Calculated properties

When cleavage of the ring–SiH3 bond in cyclo[CH(SiH3)CHCHCHCH]*, giving (Cp)* and SiH3*, on the (110) face of the tetragonal phase of MoSi2 terminated by Mo/Si is calculated with RPBE//rev-vdW-DF2 (remark: the barrier may be far too high, as the path may not begin at the reactant's lowest pose), the transition-state energy relative to the adsorbed reactant is 1.11 eV and the transition-state energy relative to the gas-phase reactant is 0.38 eV.

When the gas-phase dissociative ionization e⁻ + ZnEt2(NH3) → ZnEt2 + NH3⁺ + 2 e⁻ is calculated with CCSD(T)//ωB97X-D3(BJ) (remark: not checked against measurements), the thermochemical threshold at 0 K is 10.48 eV.

We ran r2SCAN meta-GGA on hydrogen interstitial close to the amorphous La2O3/amorphous HfO2 interface (3.8 Å from interface 1 in a-HfO2, bonded to 1 O for q = +1 and to 2 Hf + 2 La for q = -1) (remark: one site in one model; its depth differs with its charge; the same calculation in HSE06 missed its lab check) and found that its defect level (+1/-1) above EV of a-La2O3 is 2.33 eV.

When vanadium diffusion by exchange with a vacancy in Al3Ni2 (space group P-3m1) (substitutional on the Ni site, paired with V_Ni) is calculated with RPBE on r²SCAN geometries (remark: the same calculation in r2SCAN missed its lab check; an upper bound), the extrinsic diffusion activation energy (fixed vacancy concentration) is 1.55 eV.

We ran r²SCAN+rVV10 on Sr+Si co-substituted rocksalt GaN (cation-site fractions: 4.17% Sr, 4.17% Si) (zero stress, one Ga44Sr2Si2N48 special quasirandom structure (SQS)) and found that its CN_eff(N) is 5.6 and its average length of bonds to N is 2.098 angstrom.

When the transition state in the aqueous cleavage of the Si-Si bond of SiH2-Si on an edge of a ten-atom cage cut from silicon and capped with H, as on a (100) face (a cluster model of silicon) by acid hydrolysis with H3O⁺ (3 further explicit waters, etchant at 1 mol/L, direct path with no adduct; at this point: Si-O forms, Si-Si breaks and 2 H transfers) is calculated with B3LYP-D4/C-PCM, the Si–Si(leaving group) distance is 3.576 angstrom, the imaginary frequency magnitude is 560 cm^-1, the length of the partially formed Si-O bond is 1.730 angstrom and the angle between the forming bond and the leaving-group bond is 167 °.

When the reaction N (adatom) + P (top layer) → N (top layer) + P (adatom) (incorporation of an adatom) on unpassivated clean GaP(110) surface (lateral cell area of 1.25 nm²) is calculated with r²SCAN+rVV10, the average distance from the N adatom to its bonded host neighbors is 1.73 angstrom.

We ran r²SCAN on r²SCAN+rVV10 geometries on a substrate-free ZrO2 film 6 cation layers thick, cut parallel to the (001) plane of the antipolar Pbca crystal (hkl with respect to a = 10.1 Å, b = 5.3 Å, c = 5.1 Å, bare surfaces, 1 Ge on Zr sites per 53 Å² supercell, dopants in the first cation layer) (remark: not checked against measurements) and found that its Ge doping energy ΔE with uptake of GeO2 (rutile) and release of ZrO2 (monoclinic) is -0.106 eV per Ge and its vacuum-level step change ΔΔE_vac (doped minus undoped, dopant side minus opposite side) is 0.30 eV.

We ran rev-vdW-DF2 on the band of the Si-H stretch of SiH bonded to three Si (4 modes per cell) beside the reacting site before the step GaCl3(g) → GaCl2* + Cl* (at two bonded surface atoms (bare Si and bare Si)) on otherwise H-saturated Si(110) surface (A_cell = 1.3 nm²) (remark: not checked against measurements) and found that its IR intensity per cell with the field normal to the surface is 37 km/mol.

When a single O2 molecule in an interstitial position in amorphous InGaZnO4 (mean over sites beside voids) is calculated with r2SCAN meta-GGA (remark: a learned potential made the glass; not checked against measurements; it may sooner change its charge at most sites; a lower hop is often missed; one hop doesn't show how mobile it is; the sites that gave a value needn't be typical), the barrier height of the easiest single hop of O2 to a new site, charge state 0 is 1.77 eV.

When a surface W atom (bonded to H, O and 10 W; 1.1 Å below the adsorbate-free surface's top heavy atom) beside the adsorbed product of the step NH3 → NH2* + H* (NH3 dissociates at a bond to H) on W(110), with half a layer of O in threefold hollows (2×1) (coverage 0.88 per nm²) is calculated with r²SCAN+rVV10 (remark: the product may have lower forms), the d_W-H is 1.84 angstrom, the d_W-O is 2.07 angstrom, the length of the shortest tungsten–tungsten bond is 2.63 angstrom and the longest W–W bond length is 3.22 angstrom.

We ran optB86b-vdW on r²SCAN geometries on Co migration by the vacancy mechanism in Ru2Al3 (space group I4/mmm) (on Al's site, paired with a vacancy of Al, rich limits set by the pure elements or spontaneous vacancies, ignoring other compounds) (remark: the same calculation in r2SCAN missed its lab check; an upper bound; diffusion in real samples may be far faster) and found that its diffusion activation energy at the equilibrium vacancy concentration under Ru-rich conditions is 2.58 eV and its diffusion activation energy at the equilibrium vacancy concentration under Al-rich conditions is 3.70 eV.